With HSE06, we obtain for Ba3CaO4 (space group Cmmm) a computed direct gap E_g,dir of 3.177 eV and a hole conductivity effective mass (directional harmonic mean) of 0.894 m₀.
Calculations on a two-dimensional crystal of SnGeBi₄Se₈ with r2SCAN (remark: doubtful: the gap is so narrow that the bands may be crossed or inverted) yield a computed direct gap E_g,dir of 0.355 eV.
Calculations on C₈O₄Se₂ (space group Pnnm) (under 1 GPa pressure) with r2SCAN+D3(BJ) yield a computed direct gap E_g,dir of 1.338 eV.
With HSE06, we obtain for B₂Al₄P₃Sb₃ (space group P4̄m2) a computed direct gap E_g,dir of 0.455 eV and a hole conductivity effective mass (directional harmonic mean) of 0.314 m₀.